Computed values

hexagonal Ba2AuCuAs2 (11-20) surface (P-6m2), 8.8 Å thin film by PBEsol => EA 2.8 eV
trigonal TiRhZn (11-20) surface (P-3m1), 6.5 Å thin film by PBEsol => average DOS within approximately ±0.2 eV of the Fermi level 0.733 states/eV per atom